RuMgLaSrO6 in #7, (010)-oriented surface by r²SCAN -> ionization energy 5.1 eV
SrAgTeF in No. 129 by AFQMC on cohesion (against r2SCAN) -> cohesive energy correction ΔE$_{coh}$ from AFQMC -0.05 eV atom⁻¹
TiPt$_{6}$Al in No. 225, double counting: fixed, bands: pbesol, kelvin: 600 by PBEsol+DMFT at 600 K with a fixed double counting -> magnetic-ion share of the DMFT DOS at the gap edge where that share is smaller (0 if gapless or if a wide band sets the gap) 0.00 %
half-Heusler LiMgAs by AFQMC on cohesion (with the RPA's size correction) -> E$_{coh}$ (AFQMC) 2.94 eV atom⁻¹, fraction of the cohesive energy due to electron correlation 39 %